{"formula": "indium gallium oxide (amorphous, 1 In per 2 Ga)", "case": "Ga atom (bonded to 4 O; 3.32 Å from the defect) at interstitial H (charge -1; as H on metal; nearest metals Ga at 1.5 Å, Ga at 2.5 Å, Ga at 3.0 Å, Ga at 3.1 Å and Ga at 3.3 Å)", "xc": "HSE06 on r²SCAN geometries", "remark": "such values missed their lab check; a learned potential made the glass; usually not the lowest form at this charge", "⁷¹Ga NMR quadrupolar coupling parameter C_Q [MHz]": 21.5}
{"formula": "amorphous Ga-Zn oxide (Ga:Zn = 5:1)", "case": "Ga atom (bonded to 4 O; 3.98 Å from the defect) at interstitial H (charge +1; as a hydroxyl; nearest metals Ga at 2.3 Å, Ga at 2.8 Å, Ga at 2.9 Å, Zn at 2.9 Å and Ga at 3.1 Å)", "xc": "HSE06 on r²SCAN geometries", "remark": "such values missed their lab check; a learned potential made the glass", "⁷¹Ga NMR quadrupolar coupling parameter C_Q [MHz]": 31.1}
{"formula": "gallium zinc oxide (amorphous, 2 Ga per 1 Zn)", "case": "Ga atom (bonded to 4 O; 2.44 Å from the defect) at an O vacancy with one H 3.0 Å away (charge -1; as H on metal; the missing O was bonded to 2 Ga and 2 Zn; the metals nearest to the vacant site are Ga at 1.1 Å, Ga at 1.7 Å, Zn at 2.5 Å, Ga at 3.2 Å and Zn at 3.4 Å)", "xc": "r2SCAN", "remark": "such values missed their lab check; a learned potential made the glass; metals trap two of the electrons; includes a lasting rearrangement of the glass", "⁷¹Ga NMR quadrupolar coupling parameter C_Q [MHz]": 21.2, "electric-field-gradient (EFG) asymmetry η": 0.61}
{"formula": "Ga₂O₃ in the amorphous phase", "case": "Ga atom (bonded to 6 O at 1.92 to 2.12 Å), melt-quench model no. 7, without defects", "xc": "r2SCAN", "remark": "such values missed their lab check; a learned potential made the glass", "⁷¹Ga NMR quadrupolar coupling parameter C_Q [MHz]": -17.8, "electric-field-gradient (EFG) asymmetry η": 0.52}
{"formula": "amorphous In-Ga oxide (In:Ga = 1:5)", "case": "Ga atom (bonded to 5 O at 1.85 to 1.99 Å), defect-free, quenched sample 8", "xc": "HSE06 on r²SCAN geometries", "remark": "such values missed their lab check; a learned potential made the glass; the sign means little, as η is near 1", "⁷¹Ga NMR quadrupolar coupling parameter C_Q [MHz]": -18.5}